Simulation summary

[DFT-r2SCAN] NiTeSe (P3m1), (11-20) surface, 9.3 Å film: γ_surf = 0.63 J/m^2
[PET-MAD-S 1.6 (machine-learned potential)] delta-AuSn (P6_3/mmc), (10-10) surface, 7.6 Å thick: γ_surf = 0.67 J/m^2
[PW91] B1 potassium iodide, (001) surface, 7.2 Å thick (remark: doubtful: it includes the strain energy of another functional's geometry): γ_surf = 0.08 J/m^2; vs lab value: surface energy 0.139 J/m² ((001) face, extrapolated to 0 K, cleavage or contact angle)
[DFT-PBEsol] SnZnSi2O6 (C2/c), (001) surface, 5.1 Å thick: γ_surf = 0.62 J/m^2